Simulation summary

Crystal & Method & Remark & Reaction energy relative to isolated adsorbed species, without coadsorbate interactions [eV] \\
\hline
HCHO* dissociation to HCO* + H* at the (10-11) surface of ruthenium & r²SCAN+rVV10//rev-vdW-DF2 & not checked against measurements & -0.56 \\